## LaScPt₂ (Amm2), cell parameters taken from LaYPt₂
HSE06 results
calculated band gap: 0.00 eV

## TaNbN₂ (P6̄)
PBEsol results
ρ(300 K): 16.3 μΩ cm

## TiAl3-type VPd₃, +3% shear, axes [100] and [001]
SevenNet-l3i5 (machine-learned potential) results
remark: without LO-TO splitting
highest Γ-point phonon frequency: 230 1/cm

## Cr₂AlB₂ MAB phase
PBEsol+DMFT results
largest local d moment surviving at long times in the paramagnet: 0.230 Bohr magnetons
max. d-shell μ_inst: 1.879 Bohr magnetons
mass enhancement factor: 1.296